Simulation summary

r2SCAN+U gives KCoO₂ [R-3m] (temperature: 300, grain: 20) a κL along c at 300 K (r2SCAN+U, phonon BTE) of 16.01 W/(m·K). DFT (LDA) gives ErMgHg₂ [Fm-3m] a bulk modulus of 83 GPa. r2SCAN+rVV10 gives MgSb₂S₄ [C2/m] a ΔEf of -0.70 eV/atom. DFT (r2SCAN) gives YGe2 [Cmcm] a modulus of rigidity of 50 GPa and a modulus of elasticity in tension of 124 GPa. Boltzmann equation in PET-MAD, on a structure that the potential relaxed and DFT didn't gives TlScTe₂ [P6₃/mmc] (temperature: 300) a direction-averaged lattice thermal conductivity at 300 K from the phonon BTE with a machine-learning interatomic potential of 1.12 W/(m·K), a lattice thermal conductivity along the most conductive direction at 300 K from the Boltzmann transport equation with a machine-learned potential of 1.36 W/(m·K), a lowest directional lattice thermal conductivity at 300 K from the Boltzmann transport equation with a machine-learning interatomic potential of 0.65 W/(m·K), a lattice thermal conductivity anisotropy ratio κ_max/κ_min at 300 K (BTE, machine-learned potential) of 2.10, a Tr(κL)/3 of the isotope-pure crystal at 300 K from the phonon Boltzmann equation with an ML interatomic potential of 1.12 W/(m·K) and a mode-averaged relative phonon linewidth ⟨Γ/ω⟩ (MLFF + BTE, 300 K) of 3.88 %. Boltzmann equation in r2SCAN+rVV10 gives ordered Cd₀.₅Zn₀.₅Sb₂ [P2₁2₁2₁] a wave-like tunneling fraction of the lattice thermal conductivity at 300 K from the Boltzmann transport equation with r2SCAN of 2.59 %, a ratio of κL in the most conductive direction to that in the least conductive at 300 K (Boltzmann transport, r²SCAN) of 1.28, a smallest principal value of the lattice thermal conductivity tensor at 300 K from the Boltzmann transport equation with r²SCAN of 2.76 W/(m·K), a mean relative phonon linewidth at 300 K (BTE, r2SCAN) of 1.46 % and a Tr(κL)/3 at 300 K from DFT (r2SCAN) and the Boltzmann transport equation of 3.25 W/(m·K). DFT (r2SCAN) predicts that the (101) surface of strontium gallate [Pnma] has an E_surf of 1.19 J/m². DFT (r2SCAN) predicts that CaBe₂N₂ [I4/mcm] (temperature: 300) has a lattice thermal conductivity along [001] at 300 K obtained by solving the BTE with r2SCAN force constants of 8.09 W/(m·K). a model fitted to full electron-phonon transport (PBEsol, on bands fitted to HSE06's, with spin-orbit coupling) predicts that Na₂PtH₄ [I4/mmm] (carriers: electrons) has an n-type PF_max (averaged over directions, model fitted to full electron-phonon matrix elements) of 2.8 μW/(cm K²). r2SCAN+D4 gives BiAuTe3 [R3m] a net magnetic moment μ of 0.00 μB per atom. DFT (r2SCAN) gives IrPS [Pmn21] a modulus of rigidity of 119 GPa and a modulus of elasticity in tension of 297 GPa. rev-vdW-DF2 gives Rb₂PdGe₂S₆ [Immm] a mass per unit volume of 3.25 g cm⁻³ and a decomposition energy (negative if stable) of 99 meV atom⁻¹. DFT (r2SCAN) gives Ag₂BiHg₂Al₄SbTe₆ [Pmm2] a ΔEf of -0.28 eV/atom. phonons alone in r2SCAN, at 300 K gives CaNi₂Cu₂Al [Cmmm] a r2SCAN electron mean free path at 300 K of 12.2 nm. DFT (r2SCAN) predicts that TiCu₃ [Pmmn] has a transport spin polarisation Pt (negative for minority spin) of 0.00 %, an ωp,min over all directions of 3.13 eV, a largest principal value of the plasma frequency tensor of 4.57 eV, a resistivity scaling figure of merit ρ0 × λ of 12.0 10⁻¹⁶ Ω m², a ρ × λ (best axis) of 7.9 10⁻¹⁶ Ω m² and a worst-axis ρλ product of 17.3 10⁻¹⁶ Ω m². r2SCAN+rVV10 predicts that Tl3TmF6 [P21/c] (remark: 4f moments left out) has a net magnetic moment μ of 0.00 μB per atom. DFT (r2SCAN) predicts that the (010) surface of Nb6IrSi [Pmna] has an E_surf of 2.47 J/m². r2SCAN+U gives FeCrF6 [P312] a modulus of rigidity of 50 GPa and a modulus of elasticity in tension of 124 GPa. DFT (r2SCAN) predicts that LiTi₂O₃ [P4/mmm] (remark: the magnetic order is undecided) has a net magnetic moment μ of 0.03 μB per atom. DFT (r2SCAN) gives Al2SnO5 [P2/m] a ΔEf of -2.58 eV/atom. Boltzmann equation in r2SCAN predicts that Li₂MgCrRe₂B₆P₁₂ [Cmc2₁] has a wave-like tunneling fraction of the lattice thermal conductivity at 300 K from the Boltzmann transport equation with r2SCAN of 6.83 %, a κL,max/κL,min (r2SCAN, 300 K) of 5.9, a lattice thermal conductivity along the least conductive direction at 300 K (r2SCAN) of 1.76 W/(m·K), a mode-averaged phonon linewidth normalized by frequency at 300 K with the r2SCAN meta-GGA of 0.6 % and a Tr(κL)/3 at 300 K from DFT (r2SCAN) and the Boltzmann transport equation of 7.38 W/(m·K). DFT (r2SCAN) predicts that InTaO₃ [Fd-3m] has a modulus of rigidity of 83 GPa and a modulus of elasticity in tension of 209 GPa. r2SCAN+rVV10 predicts that BiGeO₄ [I4₁/a] has a cell volume per atom of 11.8 Å³/atom. DFT (r2SCAN) predicts that the (031) surface of TlGe2Te3 [Imm2] (remark: perhaps lowered by a distortion) has an E_surf of 0.21 J/m². perturbation theory (r2SCAN+U) gives CsCuO₂ [Cmcm] (temperature: 600, bands: hse06, carriers: holes, doping: 19) a high-frequency dielectric constant ε∞ used in the AMSET calculation of 3.7. DFT (r2SCAN) gives TlYTe4 [I4/mcm] a modulus of rigidity of 17 GPa and a modulus of elasticity in tension of 44 GPa. DFT (r2SCAN) predicts that La₃Ga₂AlCr₂O₁₂ [P1] has a net magnetic moment μ of 0.00 μB per atom. DFT (r2SCAN) predicts that the (001) surface of Ta₆O [C2/m] has an E_surf of 2.40 J/m². DFT (r2SCAN) predicts that Ru4RhPdAg6Zn3Ge2Si [P4mm] has a ΔEf of -0.24 eV/atom. r2SCAN+U predicts that MnSnGeO₆ [Pna2₁] has a phonon mean free path at 50% cumulative lattice thermal conductivity at 300 K (BTE, r2SCAN+U) of 128.9 nm and a four-phonon contribution to the total scattering rate of heat-carrying phonons at 300 K (BTE, r2SCAN+U) of 1.8 %. r2SCAN+D4 gives mercury(II) selenide [P4₂/mnm] a ΔEf of -0.20 eV/atom. In the lab, HgSe (α, F-43m) shows a formation enthalpy of -57 kJ/mol (298.15 K, third-law evaluation, uncertainty 20, torsion-effusion vapour pressure). hybrid DFT (HSE06) predicts that CsCuO [Ibca] has a κph at 300 K along the most thermally conductive direction, from the BTE at the HSE06 level of 0.51 W/(m·K).